Formula, Case, Functional, Remark, ΔG‡ at 25 °C (maximum rise in G from the reactants or any prior minimum) [kJ mol⁻¹], log10 of the Eyring rate constant per bond (s⁻¹) at 25 °C and 1 M etchant
HF2⁻-mediated W–O bond scission in the WO3 model cluster WO2(OH)-OWO2OH in water, "microsolvated by 4 extra waters, 1 mol/L etchant, metal binds the entering ligand first", r2SCAN-D4/SMD//B3LYP-D4, "this method missed its lab check; the metal has fewer neighbors than in many solids, so may react far more easily than its film; the metal may hold too few waters; ωB97M-V's barriers on metals are below measured ones; forms with a further bridge, which can be much lower, were left out", 47.2, 4.5